Calculated properties

When H2O adsorbed on a full inhibitor layer of CF3COOH (bound by CF3COOH → C2O2F3* + ½ H2; 6.1 per nm²) on clean (111) facet of Cu (1.48 nm² cell) is calculated with r2SCAN+rVV10 (remark: includes a rearrangement of the surface), the shortest adsorbate–surface O–Cu distance (O of the adsorbate, Cu of the surface) is 2.10 Å, the shortest adsorbate–surface H–O distance (H of the adsorbate, O of the surface) is 1.69 Å and the Q_Bader(adsorbate) is 0.07 e.